DFT results

Q: What does HISS give for a non-defective Si-O bond near the SiO2-on-GaN interface (polar faces) (1.3 Å into the amorphous SiO2 from interface 1, the Ga face, (0001), of GaN against SiO2, total charge 0, reaction: Si-O + NH3 → Si-NH2 + H-O) (remark: one path at one site in one model; the molecule starts bonded to another atom; not checked against measurements)?
A: The energy of the initial state relative to the neutral site alone and NH3 in the gas is -1.52 eV.